When the reaction F* + Hf(MeCp)2Me(OMe) → Me* + Hf(MeCp)2F(OMe) (Hf(MeCp)2Me(OMe) = methoxo(methyl)bis(methylcyclopentadienyl)hafnium) on a-HfO₂ surface covered with fluorine at 6.7 atoms/nm² (1.19 nm² cell, gas at 10 Pa) is calculated with transition-state theory on optB88-vdW//r2SCAN+rVV10 (remark: r2SCAN+rVV10 missed its lab check on sticking probabilities; a lower path may exist; one patch of a glass that a learned potential made; the slab has a lower form; with estimated vibrations), the base-10 logarithm of the per-site net rate in s⁻¹ at 150 °C, assuming no competing reactions is -5.1, the base-10 logarithm of the per-site net rate in s⁻¹ at 250 °C, assuming no competing reactions is -1.2, the base-10 logarithm of the per-site net rate in s⁻¹ at 350 °C, assuming no competing reactions is 0.1 and the base-10 logarithm of the per-site net rate in s⁻¹ at 450 °C, assuming no competing reactions is -0.2.